Within vdW-DF-C09, ClI<sub>7</sub>Mo<sub>2</sub>O<sub>2</sub> [P1, #1] (remark: doubtful: the cell and its end members may not have kept one structure) is found to have an energy relative to the composition-weighted average of MoOCl<sub>4</sub> and MoOI<sub>4</sub> in their I4 forms of 5.288 meV per atom. Within PET-MAD-S 1.6 (machine-learned potential), Cl<sub>7</sub>IMo<sub>2</sub>O<sub>2</sub> [P1, #1] (remark: doubtful: it includes the strain energy of another functional's geometry) is found to have an energy relative to the composition-weighted average of MoOCl<sub>4</sub> and MoOI<sub>4</sub> in their I4 forms of 1.545 meV per atom.